Simulation summary

Task: estimate the r²SCAN+rVV10 result for (Sr, Sn) co-doped layered hexagonal AlN with 8.33% Sr and 8.33% Sn on the cation sites, layers held flat (cell and ions relaxed to zero stress, single Al40Sr4Sn4N48 SQS cell).
Answer: effective coordination number (ECN) of Al 4.2, average bond length of Al 1.954 Å, effective coordination number (ECN) of Sr 4.9, average bond length of Sr 2.326 Å, effective coordination number (ECN) of Sn 4.8 and average bond length of Sn 2.097 Å